Computed values

β-carborundum, Pd incorporated on the C sublattice, charge state +2, free-carrier scattering neglected / HSE06 (partly with r2SCAN force constants) + T-matrix and Boltzmann transport (remark: the same calculation in r2SCAN missed its lab check on dopants that give free carriers; the defect's scattering is probably a little low; may not be converged in the phonon mesh; from a small supercell, whose images affect the defect strongly) / threshold defect concentration (10% decrease in lattice thermal conductivity κ_lat, 300 K): 4e+18 cm⁻³ / threshold defect concentration (50% decrease in lattice thermal conductivity κ_lat, 300 K): 5.3e+19 cm⁻³
magnesium monoxide (Fm3̄m), P incorporated on the O sublattice, neutral charge state with 1 unpaired electron / r2SCAN + T-matrix and Boltzmann transport (remark: this method missed its lab check; leaves out scattering by the defect's spin or reorientation; the change in the bonds probably reaches beyond the atoms calculated) / threshold defect concentration (10% decrease in lattice thermal conductivity κ_lat, 300 K): 1.3e+19 cm⁻³ / threshold defect concentration (50% decrease in lattice thermal conductivity κ_lat, 300 K): 1.9e+20 cm⁻³
diamond cubic elemental silicon (Fd3̄m), substitutional Tl, charge state -1, free-carrier scattering neglected / r2SCAN + T-matrix and Boltzmann transport (remark: this method missed its lab check on dopants that give free carriers) / threshold defect concentration (10% decrease in lattice thermal conductivity κ_lat, 300 K): 1.4e+18 cm⁻³ / threshold defect concentration (50% decrease in lattice thermal conductivity κ_lat, 300 K): 4.3e+19 cm⁻³
zinc-blende gallium monoarsenide (F4̄3m), Cl incorporated on the As sublattice, charge-neutral defect, Cl displaced from the lattice site after relaxation / PBEsol (partly with r2SCAN force constants) + T-matrix and Boltzmann transport (remark: the same calculation in r2SCAN missed its lab check; rough, as an atom is too loosely held to be harmonic) / threshold defect concentration (10% decrease in lattice thermal conductivity κ_lat, 300 K): 2.1e+18 cm⁻³ / threshold defect concentration (50% decrease in lattice thermal conductivity κ_lat, 300 K): 3.6e+19 cm⁻³
zinc-blende GeSi (F-43m), Be on Si's site, ordered model, charge -2, no free-carrier scattering / r2SCAN + T-matrix and Boltzmann transport (remark: this method missed its lab check on dopants that give free carriers; the change in the bonds probably reaches beyond the atoms calculated; the real, disordered material conducts heat much less well) / threshold defect concentration (10% decrease in lattice thermal conductivity κ_lat, 300 K): 3.3e+19 cm⁻³ / threshold defect concentration (50% decrease in lattice thermal conductivity κ_lat, 300 K): 4e+20 cm⁻³
α-aluminium oxide, Li incorporated on the Al sublattice, q = -2, without phonon-carrier scattering, orientational average / HSE06 (partly with r2SCAN force constants) + T-matrix and Boltzmann transport (remark: the same calculation in r2SCAN missed its lab check on dopants that give free carriers; the defect's scattering is probably a little low) / threshold defect concentration (10% decrease in lattice thermal conductivity κ_lat, 300 K): 9.5e+19 cm⁻³
IGZO (R3m), Si incorporated on the Zn sublattice, ordered cell, q = +2, no phonon-electron scattering, isotropic average / HSE06 (partly with r2SCAN force constants) + T-matrix and Boltzmann transport (remark: the same calculation in r2SCAN missed its lab check on dopants that give free carriers; the defect's scattering is probably a little low; the real, disordered material conducts heat much less well) / threshold defect concentration (10% decrease in lattice thermal conductivity κ_lat, 300 K): 1.5e+19 cm⁻³ / threshold defect concentration (50% decrease in lattice thermal conductivity κ_lat, 300 K): 3.6e+20 cm⁻³
wurtzite AlN (P63mc), interstitial Si, charge +2, no free-carrier scattering, averaged over directions / HSE06 (partly with r2SCAN force constants) + T-matrix and Boltzmann transport (remark: the same calculation in r2SCAN missed its lab check on dopants that give free carriers; the defect's scattering is probably a little low; rough, as a distortion around the defect is nearly unstable) / threshold defect concentration (10% decrease in lattice thermal conductivity κ_lat, 300 K): 2.4e+18 cm⁻³ / threshold defect concentration (50% decrease in lattice thermal conductivity κ_lat, 300 K): 4.1e+19 cm⁻³